Computed values

* bond-breaking attack by aqueous F⁻ on the Si–O bond of the Zr-silicate model cluster Si(OH)₃–OZr(OH)₃, explicit solvation by 3 further H2O, 1 mol dm⁻³ etchant, by an associative mechanism: LC-ωPBE-D3(BJ)/SMD//B3LYP-D4 (remark: this method missed its lab check; the change with temperature is unreliable; the metal has fewer neighbors than in many solids, so may react far more easily than its film; the metal may hold too few waters; forms with a further bridge, which can be much lower, were left out) log10 of the Eyring rate per bond in s⁻¹ (80 °C, 1 mol/L of etchant) 1.7